Q: What does DFT (LDA) give for the (1 2 0) surface of Pd$_{6}$Ac$_{2}$Si (Pmmn)?
A: The surface energy γ is 1.41 J/m2.

Task: estimate the DFT-r2SCAN result for SrLa2Sb5Se4S8 (P1).
Answer: magnetization M 0.00 Bohr magnetons per atom

Task: estimate the DFT-r2SCAN result for Be$_{4}$MgSrAs$_{4}$ (P$\bar{3}$m1).
Answer: ΔE$_{f}$ -0.57 eV atom⁻¹

Q: What does r²SCAN+rVV10 give for BeCrV2B2O12 (C2)?
A: The ρ$_{calc}$ is 2.60 g/cm³, the energy relative to competing phases is 54 meV/atom and the cohesive energy is 5.91 eV atom⁻¹.

Q: What does DFT-r2SCAN give for InLiO$_{2}$ (C2/m)?
A: The shear modulus is 65 GPa and the tensile modulus is 165 GPa.

Q: What does DFT-r2SCAN give for MnCuSe$_{2}$ (I$\bar{4}$2d)?
A: The B$_{0}$ is 63 GPa.

Task: estimate the DFT-r2SCAN result for IrAgO$_{3}$ (Pmma).
Answer: ΔE$_{f}$ -0.60 eV atom⁻¹

Q: What does r²SCAN+rVV10 give for Al$_{4}$GaKO$_{2}$N$_{4}$ (I$\bar{4}$m2)?
A: The magnetization M is 0.00 Bohr magnetons per atom.

Task: estimate the DFT-r2SCAN result for Sr$_{2}$KSi$_{3}$ON$_{5}$ (P2$_{1}$/c).
Answer: ΔE$_{f}$ -1.49 eV atom⁻¹

Q: What does r²SCAN+rVV10 give for WTa$_{2}$InSe$_{6}$ (P$\bar{6}$)?
A: The mean atomic volume is 24.4 Å³ per atom.

Q: What does DFT-r2SCAN give for the (101) surface of Ti2GaAl (P4/mmm)?
A: The WF is 4.01 eV.

Task: estimate the DFT-r2SCAN result for PdZn$_{29}$O$_{30}$ (Cm).
Answer: mean atomic volume 11.8 Å³ per atom

Task: estimate the DFT-PBEsol result for In$_{4}$LaBa$_{2}$B$_{4}$N$_{4}$ (P$\bar{6}$m2).
Answer: magnetization M 0.00 Bohr magnetons per atom

Q: What does DFT-r2SCAN give for Ni$_{3}$Zr$_{2}$Si (P6$_{3}$/mmc)?
A: The mean atomic volume is 14.0 Å³ per atom.

Q: What does DFT-r2SCAN give for the (0 0 1) surface of W$_{2}$Ta$_{5}$C$_{5}$ (P4/nmm) (slab: large)?
A: The ΔE_H* (r2SCAN) is -0.03 eV, the ΔE_S* (r2SCAN) is -0.52 eV and the E$_{ads}$(H) − E$_{ads}$(S) (r2SCAN) is 0.49 eV.

Q: What does the study of doping limits (r²SCAN, against HSE06's band edges) give for TaRhO$_{4}$ (P2/c)?
A: The p-type dopability limit above the valence band edge is 1.03 eV and the doping limit (lesser of n-type and p-type) is 1.03 eV.